First-principles data

## Rb2PdF3Br [Amm2], neutral Rb-site vacancy, supercell size: 28 atoms, reference: pure elements
MS1 results
remark: doubtful: it includes the strain energy of another functional's geometry
formation energy: 4.36 eV

## La5Ag4Al [P4/mmm]
PET-OMat-S (machine-learned potential) results
shear modulus (Hill average): 21.07 GPa
Young's modulus (Hill average): 55.27 GPa
elastic constant C11: 73.59 GPa
elastic constant C12: 36.39 GPa
elastic constant C13: 37.61 GPa
elastic constant C33: 69.26 GPa

## Nb3VRu4 [P4/mmm], neutral Nb-site vacancy (12-fold site), 32-atom supercell
GGA-PBEsol results
density of states within about 0.4 eV of the Fermi level: 0.933 states/eV per atom

## Sr3Cu4Al2 [C2/m]
PET-OMat-S (machine-learned potential) results
bulk modulus: 41 GPa